First-principles data

RPBE//r2SCAN+rVV10 gives the etch step (*Si)SiH2Cl + H(g) → *Si• + SiH3Cl(g) (H• breaking the last Si-Si back bond) on Si(111) with every top Si atom bearing a single H (1.15 nm² surface cell) (remark: not checked against measurements) an adsorption energy before reaction (negative if bound) of 0.04 eV, a reaction energy (from the separated reactants to the separated products) of -1.36 eV, a reaction energy (from the separated reactants to the adsorbed products, before desorption) of -1.23 eV and a desorption energy of the gaseous product of -0.13 eV.
binary-encounter-Bethe (BEB) theory on Hartree-Fock orbitals with an ωB97M-V threshold gives gaseous Sb(NH2)3 (name: triamidoantimony) (remark: not checked against measurements) a total electron-impact ionization cross section at 70 eV of 11.9 Å², a total electron-impact ionization cross section at 100 eV of 11.5 Å², a total electron-impact ionization cross section at 200 eV of 9.08 Å², a total electron-impact ionization cross section at 500 eV of 5.30 Å² and a total electron-impact ionization cross section at 1000 eV of 3.20 Å².
transition-state theory on rev-vdW-DF2//r2SCAN+rVV10 predicts that the reaction MoCl5 → MoCl4* + Cl* at a full inhibitor layer of aniline (bound by aniline → C6H6N* + H*; 2.7 per nm²) on adsorbate-free (010) face of NiSi (Miller indices referred to the Pnma cell with b shortest) (in-plane cell area 1.13 nm², pressure of the gas 10 Pa) (remark: not checked against measurements; an unconfirmed saddle; the slab has a lower form; with estimated vibrations) has a Arrhenius activation energy of the reaction from the adsorbed state (400 °C) of 0.26 eV, a log10 of the rate constant of the reaction from the adsorbed state in s⁻¹ (400 °C) of 11.3, a log10 of the reverse rate constant in s⁻¹ (400 °C) of 10.2 and a log10 of the forward rate per site in s⁻¹, ignoring the reverse reaction (400 °C) of 4.1.
r2SCAN predicts that an O atom (bonded to 3 In and 1 Zn; 3.83 Å from the defect) at an O vacancy (charge +2; the missing O was bonded to 2 In and 1 Zn; nearest metals Zn at 2.0 Å, In at 2.4 Å, In at 2.5 Å, In at 3.4 Å and In at 3.5 Å) in a-In–Ga–Zn–O with cation ratio In:Ga:Zn = 5:1:3 (remark: not checked against measurements; a learned potential made the glass; without the cell's charged background, about 0.2 eV higher per unit of positive charge; with the core hole its sign may differ) has an initial-state O 1s binding-energy shift (relative to its element's mean in the defect-free film) of -0.02 eV and an initial-state O 1s binding-energy shift (relative to the same atom without the defect) of 0.00 eV.
HSE06 on r2SCAN geometries gives an In atom (bonded to 6 O; 3.86 Å from the defect) at interstitial H (charge -1; as H on metal; nearest metals In at 1.8 Å, In at 1.9 Å, Ga at 3.1 Å, Ga at 3.2 Å and Zn at 3.4 Å) in amorphous InGaZnO4 (a-InGaZnO4) (remark: such values missed their lab check, which had only other elements; a learned potential made the glass; usually not the lowest form at this charge; includes a lasting rearrangement of the glass) a quadrupole coupling C_Q of ¹¹⁵In of 169 MHz.
ωB97M-V//r2SCAN+rVV10 predicts that HF on β-Si3N4(0001) with surface coverages of 6.0 OH/nm² and 6.0 NH/nm² (molecular adsorption, coverage 0.67 nm⁻²) (remark: not checked against measurements; the surface is metastable, as it has a lower form) has an adsorption energy (negative if bound) of -0.50 eV.
transition-state theory on r2SCAN+rVV10 predicts that dichlorobis(cyclopentadienyl)hafnium adsorbed on a full inhibitor layer of butanethiol (bound by BuSH + OH* → C4H9S* + H2O; 3.3 per nm²) on amorphous HfO2 with 6.7×10¹⁴ OH/cm² (1.19 nm² supercell) (remark: not checked against measurements; one patch of a glass that a learned potential made; with estimated vibrations) has a Arrhenius activation energy of molecular desorption (250 °C) of 0.72 eV, a log10 of the prefactor of molecular desorption in s⁻¹ (250 °C) of 17.6, a log10 of the rate constant of molecular desorption in s⁻¹ (150 °C) of 9.1, a log10 of the rate constant of molecular desorption in s⁻¹ (250 °C) of 10.7 and a log10 of the rate constant of molecular desorption in s⁻¹ (350 °C) of 11.8.
optB88-vdW//rev-vdW-DF2 gives cyclo[C(CH2CH3)(SiH)CHCHCHCH]* → cyclo[C(CH2CH3)(Si)CHCHCHCH]* + H* on the Si-terminated (111) surface of CoSi2 (remark: not checked against measurements) a reaction energy (each species adsorbed separately) of -0.04 eV.
LDA + Kubo-Greenwood on PBEsol geometries predicts that random substitution of iridium by aluminum in IrAl in Pm-3m (c = 6.1/100 per lattice site, or 12% relative to Ir sites only, static ions, directional average) (remark: not checked against measurements; over 15% unsure, as the sampled cells differ; the extrapolation to zero broadening is over 20% unsure; spin-orbit coupling, which is left out, would probably raise it) has a residual resistivity of 90.5 μΩ cm and a residual resistivity per defect concentration of 15 μΩ cm per % of sites.
r2SCAN + harmonic transition-state theory gives H hopping between interstitial positions in tungsten (W) in Im-3m (ignoring quantum-mechanical tunneling) (remark: this method missed its lab check on activation energies) a ratio of deuterium's diffusivity to hydrogen's (100 °C) of 0.67, a ratio of deuterium's diffusivity to hydrogen's (400 °C) of 0.72 and a ratio of deuterium's diffusivity to hydrogen's (800 °C) of 0.72.
ωB97M-V//ωB97X-D3(BJ) gives the gas-phase dissociative electron attachment e⁻ + GeH3Ph → GeH2Ph⁻ + H (remark: not checked against measurements) a thermochemical threshold energy at 0 K of 1.74 eV.
r2SCAN gives SrTiO3 in Pm-3m (cubic perovskite structure, in tension along [111], other stresses relaxed) (remark: in r2SCAN the structure is unstable, or nearly so, even before it's strained; run without spin, though a magnetic state lies lower at the highest stress) a volume change (at 45% tensile strain) of 30.1 %, a volume change (at 47.5% tensile strain) of 32.0 %, a volume change (at 50% tensile strain) of 33.6 %, a volume change (at 52.5% tensile strain) of 35.4 % and a volume change (at 55% tensile strain) of 37.1 %.
r2SCAN with spin–orbit coupling + a Boltzmann size-effect model gives CrB-type yttrium monosilicide (grain-boundary-free, perfectly rough surfaces (p = 0), orientationally averaged) (remark: not checked against measurements; its bulk resistivity comes from a calculation that missed its lab check) a square-wire resistivity at 295 K (5 nm wide) of 118 μΩ cm, a square-wire resistivity at 295 K (10 nm wide) of 78.4 μΩ cm, a square-wire resistivity at 295 K (20 nm wide) of 59.0 μΩ cm and a square-wire resistivity at 295 K (50 nm wide) of 47.9 μΩ cm.
rev-vdW-DF2 predicts that the reaction COOH* → CO2* + H* on Mo/N-terminated β-Mo2N(001) (remark: this method missed its lab check) has an activation barrier from the adsorbed reactant of 0.82 eV.
HISS gives interstitial O near the a-Al2O3/a-InGaZnO4 interface (0.8 Å into the amorphous InGaZnO4 from interface 1, bonded to 1 O at charge +2, bonded to 1 Al + 1 Ga + 1 Zn at charge -2) (remark: one site in one model; includes a wider rearrangement of the stack; the defect moves or rebonds away from this site; not converged with the cell's size; the same calculation in HSE06 missed its lab check) a transition level above valence band of amorphous InGaZnO4 (+1/-2) of 1.90 eV.
PBEsol on r2SCAN+rVV10 geometries predicts that an unsupported (001) nanosheet comprising 6 cationic layers of antipolar Pbca-Hf0.5Zr0.5O2 (indexed with a = 10.0 Å, b = 5.2 Å, c = 5.1 Å, alternating Hf/Zr layers, coverage of 5 H2O per 53 Å² surface cell on each side) (remark: the same calculation in r2SCAN+rVV10 missed its lab check) has a surface energy (mean of both faces, relative to the crystal and free H2O at 0 K) of -0.5 J/m2 and an energy change from the bare film (per H2O taken up, negative if favorable) of -1.479 eV.